DFT results

double perovskite LiLa₂RuO₆, +2% axial strain along [100] at fixed cross-section by r2SCAN -> net spin moment 0.30 μ_B/atom
FeBr₃ (iron(III) bromide) (R-3), pressurized to 2 GPa by LAK -> net spin moment 0.00 μ_B/atom
Ba₃FeSn₂O₉ (P-3m1), uniaxial strain ε = +1.6% along [11-20] by optPBE-vdW -> net spin moment 0.27 μ_B/atom
Hf₈NiCo₃ (P4/mmm) by PBEsol (remark: doubtful: two programs disagree under PBEsol) -> net spin moment 0.10 μ_B/atom
ScTi2As (Cmcm) by r2SCAN+D3(BJ) -> net spin moment 0.38 μ_B/atom
CoPt5 (P4/mmm) by OFR2 -> net spin moment 0.46 μ_B/atom
Fe₄Pt (I4/m), uud spin arrangement by AM05 -> net spin moment 0.43 μ_B/atom
MnPtNi₂ (P4/mmm) by PBEsol -> net spin moment 1.14 μ_B/atom